Simulation summary

Q: What does r²SCAN give for a two-dimensional structure of NiPS3 (nickel hexathiohypodiphosphate) (remark: doubtful)?
A: The computed energy gap between occupied and unoccupied states is 0.000 eV.

Task: estimate the HSE06 result for neutral H at an interstitial site (H_{i}) in K2NiF4-type dipotassium manganese tetrafluoride (28-atom cell).
Answer: computed energy gap between occupied and unoccupied states 2.521 eV, net spin magnetic moment per cell 1 μ_B and highest spin moment of any atom 4.203 μ_B

Q: What does PBEsol give for a substitutional Pt impurity at the Cr site (Pt_{Cr}) in CrNaSe2 (R-3m, no. 166) (25% Pt) (remark: doubtful: the moment doesn't fit the electron count, so bands are partly filled on this k-mesh)?
A: The computed energy gap between occupied and unoccupied states is 0.000 eV.

Task: estimate the LDA result for Zn5CdO6 (P3m1, no. 156).
Answer: computed energy gap between occupied and unoccupied states 0.145 eV